DFT results

Q: What does HSE06@PBE give for a two-dimensional (2D) nanosheet of GaAsP2Se6 in R3 (2 monolayers)?
A: The electron affinity is 4.12 eV.

Task: estimate the PBE+D3(BJ) result for TaNbS2Se2 in Cm.
Answer: mean spacing of the layers 6.070 Å

Q: What does optB86b-vdW give for the (010) surface plane of titanium digermanide (TiGe2) in Immm (d_slab = 8.8 Å) (remark: doubtful: it includes the strain energy of another functional's geometry)?
A: The surface energy is 1.53 J/m².

Q: What does DFT-PBEsol give for the (11-20) surface of rhombohedral Bi in R-3m (4.5 Å film)?
A: The density of states within about 0.2 eV of the Fermi level is 0.354 states/eV per atom.

Task: estimate the DFT-PBEsol result for the SnPbS2(110) surface in P4/mmm (d_slab = 8.7 Å).
Answer: surface energy 0.32 J/m²

Task: estimate the DFT (r2SCAN) result for the MnFeCo(100) surface in I4mm (d_slab = 7.0 Å).
Answer: work function 3.79 eV

Task: estimate the DFT-PBEsol result for the In2Al3PAs4(010) surface in Imm2 (d_slab = 6.2 Å).
Answer: electron affinity 5.03 eV

Task: estimate the DFT (LDA) result for C substituting for N in InAlNSb in R3m (1 in 7) (remark: doubtful).
Answer: density of states within about 0.4 eV of the Fermi level 0.229 states/eV per atom